Q: What does r²SCAN give for EuPt4Ge12 in Im-3?
A: The Eu 5d orbital occupancy per atom is 1.8, the occupied Eu 5d band center relative to the Fermi level is -3.65 eV, the Eu 4f orbital occupancy per atom is 6.8, the occupied Eu 4f band center relative to the Fermi level is -0.51 eV, the Pt 5d orbital occupancy per atom is 8.9 and the occupied Pt 5d band center relative to the Fermi level is -3.87 eV.

Task: estimate the r²SCAN result for La4B4Cl5 in C2/m.
Answer: La 5d orbital occupancy per atom 1.7, occupied La 5d band center relative to the Fermi level -3.80 eV, La 4f orbital occupancy per atom 0.2, occupied La 4f band center relative to the Fermi level -3.01 eV, B 2p orbital occupancy per atom 2.3 and occupied B 2p band center relative to the Fermi level -3.76 eV

Q: What does r²SCAN give for orthorhombic AlSnP14 in Pnma?
A: The Al 3p orbital occupancy per atom is 1.8, the Sn 5s orbital occupancy per atom is 1.8, the occupied Sn 5s band center relative to the Fermi level is -6.95 eV, the Sn 5p orbital occupancy per atom is 1.9, the occupied Sn 5p band center relative to the Fermi level is -4.55 eV and the P 3p orbital occupancy per atom is 3.4.

Q: What does r²SCAN give for tetragonal KNa2BN2 in I4/mmm?
A: The K 3p orbital occupancy per atom is 6.0, the DOS-weighted average of E − E_VBM over occupied K 3p states is -14.22 eV, the B 2p orbital occupancy per atom is 1.6, the DOS-weighted average of E − E_VBM over occupied B 2p states is -2.71 eV, the N 2p orbital occupancy per atom is 4.5 and the DOS-weighted average of E − E_VBM over occupied N 2p states is -1.92 eV.

Q: What does r²SCAN give for orthorhombic Ca3Ir2Zn9 in Immm?
A: The Ir 5d orbital occupancy per atom is 8.6, the occupied Ir 5d band center relative to the Fermi level is -2.39 eV, the Zn 3d orbital occupancy per atom is 10 and the occupied Zn 3d band center relative to the Fermi level is -7.44 eV.

Q: What does r²SCAN give for orthorhombic WMoRh2 in Pmm2?
A: The W 5d orbital occupancy per atom is 4.8, the occupied W 5d band center relative to the Fermi level is -2.74 eV, the Mo 4d orbital occupancy per atom is 5.2, the occupied Mo 4d band center relative to the Fermi level is -2.56 eV, the Rh 4d orbital occupancy per atom is 8.1 and the occupied Rh 4d band center relative to the Fermi level is -3.20 eV.

Task: estimate the r²SCAN+U result for rhombohedral Cs2Co3FeF12 in R-3m.
Answer: Cs 5p orbital occupancy per atom 6.0, occupied Cs 5p band center relative to the Fermi level -7.00 eV, Co 3d orbital occupancy per atom 6.9, occupied Co 3d band center relative to the Fermi level -3.64 eV, Fe 3d orbital occupancy per atom 5.5 and occupied Fe 3d band center relative to the Fermi level -6.99 eV

Q: What does r²SCAN+rVV10 give for orthorhombic Ba2MnHfSe5 in Cmc2_1?
A: The Ba 5p orbital occupancy per atom is 6.0, the DOS-weighted average of E − E_VBM over occupied Ba 5p states is -12.44 eV, the Mn 3d orbital occupancy per atom is 5.3, the DOS-weighted average of E − E_VBM over occupied Mn 3d states is -2.37 eV, the Hf 5d orbital occupancy per atom is 2.6 and the Se 4p orbital occupancy per atom is 5.0.

Task: estimate the r²SCAN result for trigonal Sr2IrGa6 in P-3m1.
Answer: Ir 5d orbital occupancy per atom 8.1, occupied Ir 5d band center relative to the Fermi level -2.73 eV, Ga 4s orbital occupancy per atom 1.2, occupied Ga 4s band center relative to the Fermi level -6.23 eV, Ga 4p orbital occupancy per atom 2.2 and occupied Ga 4p band center relative to the Fermi level -3.14 eV

Task: estimate the r²SCAN result for monoclinic La4CNF2 in P2/m.
Answer: La 5d orbital occupancy per atom 1.8, occupied La 5d band center relative to the Fermi level -2.30 eV, La 4f orbital occupancy per atom 0.2, occupied La 4f band center relative to the Fermi level -2.36 eV, C 2p orbital occupancy per atom 3.0 and occupied C 2p band center relative to the Fermi level -1.92 eV

Q: What does r²SCAN give for Ca3Mg7Al2 in R-3m?
A: The Al 3p orbital occupancy per atom is 3.2 and the occupied Al 3p band center relative to the Fermi level is -2.23 eV.

Q: What does r²SCAN+rVV10 give for C24H30N2O6 in P1?
A: The N 2p orbital occupancy per atom is 3.6 and the DOS-weighted average of E − E_VBM over occupied N 2p states is -4.38 eV.

Task: estimate the r²SCAN result for LaRh2Sn2 in P4/nmm.
Answer: La 5d orbital occupancy per atom 2.0, occupied La 5d band center relative to the Fermi level -2.34 eV, La 4f orbital occupancy per atom 0.2, occupied La 4f band center relative to the Fermi level -1.64 eV, Rh 4d orbital occupancy per atom 8.5 and occupied Rh 4d band center relative to the Fermi level -2.43 eV

Task: estimate the r²SCAN result for trigonal CsAgRhF6 in P312.
Answer: F 2p orbital occupancy per atom 5.6 and DOS-weighted average of E − E_VBM over occupied F 2p states -3.96 eV

Task: estimate the r²SCAN result for LiCu6Al in P-6m2.
Answer: Cu 3d orbital occupancy per atom 9.8, occupied Cu 3d band center relative to the Fermi level -3.23 eV, Al 3p orbital occupancy per atom 3.0 and occupied Al 3p band center relative to the Fermi level -3.88 eV

Q: What does r²SCAN+rVV10 give for trigonal Ce2PbAt2 in P-3m1?
A: The Pb 6p orbital occupancy per atom is 3.1, the DOS-weighted average of E − E_VBM over occupied Pb 6p states is -0.71 eV, the At 6p orbital occupancy per atom is 5.2 and the DOS-weighted average of E − E_VBM over occupied At 6p states is -3.20 eV.

Q: What does r²SCAN give for orthorhombic Ni3Pd5 in Cmmm?
A: The Ni 3d orbital occupancy per atom is 8.7, the occupied Ni 3d band center relative to the Fermi level is -1.99 eV, the Pd 4d orbital occupancy per atom is 9.3 and the occupied Pd 4d band center relative to the Fermi level is -3.05 eV.

Task: estimate the r²SCAN result for La3Rh3Ga8 in Immm.
Answer: Ga 4s orbital occupancy per atom 1.0, occupied Ga 4s band center relative to the Fermi level -6.60 eV, Ga 4p orbital occupancy per atom 2.1 and occupied Ga 4p band center relative to the Fermi level -3.03 eV

Q: What does r²SCAN+rVV10 give for NpBr3·6H2O in P2/c?
A: The Np 6d orbital occupancy per atom is 1.1, the DOS-weighted average of E − E_VBM over occupied Np 6d states is -5.70 eV, the Np 5f orbital occupancy per atom is 4.2, the DOS-weighted average of E − E_VBM over occupied Np 5f states is -0.10 eV, the O 2p orbital occupancy per atom is 4.9 and the DOS-weighted average of E − E_VBM over occupied O 2p states is -6.81 eV.

Q: What does r²SCAN+U give for A-site-ordered perovskite BaLaCo2O6?
A: The Ba 5p orbital occupancy per atom is 5.9, the occupied Ba 5p band center relative to the Fermi level is -10.70 eV, the La 5d orbital occupancy per atom is 1.1, the occupied La 5d band center relative to the Fermi level is -2.92 eV, the La 4f orbital occupancy per atom is 0.2 and the occupied La 4f band center relative to the Fermi level is -1.95 eV.

Q: What does r²SCAN give for rhombohedral Na2Nb4O11 in R-3c?
A: The Nb 4d orbital occupancy per atom is 2.5, the DOS-weighted average of E − E_VBM over occupied Nb 4d states is -3.67 eV, the O 2p orbital occupancy per atom is 4.9 and the DOS-weighted average of E − E_VBM over occupied O 2p states is -2.21 eV.

Q: What does r²SCAN give for orthorhombic Mg2ZnSe2S in Cmc2_1?
A: The Zn 3d orbital occupancy per atom is 10, the DOS-weighted average of E − E_VBM over occupied Zn 3d states is -5.77 eV, the Se 4p orbital occupancy per atom is 5.4, the DOS-weighted average of E − E_VBM over occupied Se 4p states is -1.54 eV, the S 3p orbital occupancy per atom is 5.3 and the DOS-weighted average of E − E_VBM over occupied S 3p states is -2.11 eV.

Task: estimate the r²SCAN result for rhombohedral La3Co7Pt2 in R-3m.
Answer: La 5d orbital occupancy per atom 2.6, occupied La 5d band center relative to the Fermi level -2.55 eV, La 4f orbital occupancy per atom 0.2, occupied La 4f band center relative to the Fermi level -1.75 eV, Co 3d orbital occupancy per atom 7.7 and occupied Co 3d band center relative to the Fermi level -2.23 eV

Q: What does r²SCAN give for rhombohedral Hf2AuP in R-3m?
A: The Hf 5d orbital occupancy per atom is 3.1, the occupied Hf 5d band center relative to the Fermi level is -3.07 eV, the Au 5d orbital occupancy per atom is 9.5, the occupied Au 5d band center relative to the Fermi level is -5.17 eV, the P 3p orbital occupancy per atom is 3.7 and the occupied P 3p band center relative to the Fermi level is -4.49 eV.